First-principles data

Dy2Fe2Si2C (C2/m) was studied in r2SCAN, where its highest phonon frequency equals 850 cm-1, its mean phonon frequency equals 270 cm-1, its Debye temperature of the mean phonon frequency equals 518 K, its widest phonon gap equals 340 cm-1, its zero point energy equals 50.2 meV/atom and its isochoric specific heat at 298 K equals 0.294 J/(g K).
calcium metagermanate perovskite (Pnma, no. 62) was studied in r2SCAN, where its highest phonon frequency equals 794 cm-1, its mean phonon frequency equals 368 cm-1, its Debye temperature of the mean phonon frequency equals 705 K, its widest phonon gap equals 57 cm-1, its zero point energy equals 68.4 meV/atom and its isochoric specific heat at 298 K equals 0.590 J/(g K).
Eu4As2O (I4/mmm, no. 139) was studied in r2SCAN+rVV10 (remark: may be too low, without LO-TO splitting), where its highest phonon frequency equals 448 cm-1.
lanthanum gallium garnet (Ia-3d, no. 230) was studied in r2SCAN, where its highest phonon frequency equals 698 cm-1, its mean phonon frequency equals 339 cm-1, its Debye temperature of the mean phonon frequency equals 650 K, its widest phonon gap equals 0 cm-1, its zero point energy equals 63.0 meV/atom and its isochoric specific heat at 298 K equals 0.409 J/(g K).
CuMg3O4 (Pm-3m, no. 221) was studied in r2SCAN (remark: has imaginary modes; may be too low, without LO-TO splitting), where its highest phonon frequency equals 609 cm-1.
BaAsSe3 (P21/c, no. 14) was studied in r2SCAN+rVV10, where its highest phonon frequency equals 324 cm-1, its highest longitudinal phonon frequency at gamma equals 324 cm-1, its mean phonon frequency equals 133 cm-1, its Debye temperature of the mean phonon frequency equals 256 K, its widest phonon gap equals 58 cm-1 and its zero point energy equals 24.8 meV/atom.
spinel HgAl2S4 was studied in r2SCAN, where its highest phonon frequency equals 454 cm-1, its highest longitudinal phonon frequency at gamma equals 453 cm-1, its mean phonon frequency equals 240 cm-1, its Debye temperature of the mean phonon frequency equals 461 K, its widest phonon gap equals 0 cm-1 and its zero point energy equals 44.7 meV/atom.
Within r2SCAN, Y3TaO7 (P-1, no. 2) is found to have a highest phonon frequency of 903 cm-1, a mean phonon frequency of 336 cm-1, a Debye temperature of the mean phonon frequency of 645 K, a widest phonon gap of 0 cm-1, a zero point energy of 62.5 meV/atom and an isochoric specific heat at 298 K of 0.386 J/(g K).